Computed values

crystal & space group & system & functional & remark & result & lab value \\
\hline
iron diboride (FeB$_2$) & Pnma & - & BLYP & - & calculated minimum vertical band gap 0.614 eV & - \\
W$_3$Re & P2/m & - & DFT-PBEsol & without LO-TO splitting & highest optical phonon frequency at Γ 217 cm⁻¹ & - \\
Co2RuPtCu4 & P4mm, tetragonal & - & SevenNet-0 (machine-learned potential) & - & C$_{44}$ 46.65 GPa; isotropic Poisson ratio (VRH) 0.391; longitudinal sound velocity v$_l$ (polycrystalline) 4.443 km/s; isotropic aggregate V$_S$ 1.880 km/s; θ$_D$ from elastic constants 273.5 K & - \\
PtCuAl & Imma & - & DFT-PBEsol & - & electronic DOS in a window of about ±0.2 eV centered on the Fermi energy 0.354 states/eV per atom & - \\
MnGaAlS$_4$ & - & two-dimensional (2D) nanosheet, ε$_{yy}$ = +4.5%, other strain components zero, y in-plane and ⊥ shortest lattice vector & DFT-PBE & - & mean nearest-neighbour (NN) spacing 2.332 Å; thickness between the outermost atoms 9.006 Å; d$_{min}$(Al–first shell) 2.205 Å; maximum distance from Al to its first-shell neighbors 2.390 Å & - \\
ordered Ge$_{0.1}$Si$_{0.9}$ & R3m & - & GFN1-xTB (tight binding) & - & calculated minimum vertical band gap 1.099 eV & - \\
WMo2N3 & C2/m & - & SevenNet-0 (machine-learned potential) & without LO-TO splitting & highest optical phonon frequency at Γ 705 cm⁻¹ & - \\
AsSbCl3I3 & P3, trigonal & - & PBE+D3(BJ) & - & VRH shear modulus G 5.13 GPa; Young's modulus (Voigt–Reuss–Hill average) 12.25 GPa; C$_{11}$ 18.07 GPa; C$_{12}$ 1.23 GPa; C$_{13}$ 2.41 GPa & - \\
ordered Ge$_{0.75}$Si$_{0.25}$ & P$\bar{3}$m1 & [0001] axis strained uniaxially by +0.8% & GFN1-xTB (tight binding) & - & lowest optical phonon frequency at Γ (imaginary shown as negative) 47.01 cm⁻¹ & - \\
tantalum digermanide (TaGe$_2$) & P6$_2$22 & (0001) plane strained biaxially by +1.5% & DFT-PBEsol & - & lattice parameter along the a axis 5.018 Å; lattice parameter c 6.705 Å; D$_{calc}$ 11.12 g/cm³; mean nearest-neighbour (NN) spacing 2.658 Å; d$_{min}$(Ge–first shell) 2.652 Å; maximum distance from Ge to its first-shell neighbors 2.918 Å & unstrained TaGe2 (CrSi2 type, P6222): density 11.392 g/cm³ (X-ray density); unstrained TaGe2 (hexagonal, P6222): a = 4.95, c = 6.74 Å \\
VSnS$_4$ & P3m1 & (0001) plane strained biaxially by -0.5% & DFT (LDA) & - & magnetic moment per atom 0.17 μB/atom & - \\
GaAl2PAs2 & P3m1 & - & PBEsol+D3+SOC & - & calculated minimum vertical band gap 1.125 eV & - \\
hafnium orthosilicate (HfSiO$_4$) & Cmmm & under 6 GPa pressure & PW91 & - & electron band mass 0.54 mₑ & - \\
YCl & R-3m & - & DFT-HSE06 & - & calculated energy gap 0.00 eV & - \\
ordered Ta$_{0.5}$Nb$_{0.5}$Ge$_2$ & P2 & - & revPBE & - & electronic DOS in a window of about ±0.4 eV centered on the Fermi energy 0.326 states/eV per atom & - \\
CoAg & P$\bar{6}$m2 & - & DFT (LDA) & - & magnetic moment per atom 0.84 μB/atom & - \\